Calculated properties

formula & symmetry & functional & mean nearest-neighbour (NN) distance of scandium for a coordination number of 8 [Å] \\
\hline
wolframite-type scandium tantalate & P2/c & DFT-LDA & 2.361 \\